Ta4Mn3Co (Pmmm) was studied in DFT (r2SCAN), where its electric field gradient Vzz at Co equals 0.57 ×10²¹ V/m², its EFG asymmetry (Co) equals 0.43, its magnitude of the Co quadrupole coupling constant equals 5.84 MHz and its highest Co NQR frequency equals 1.23 MHz.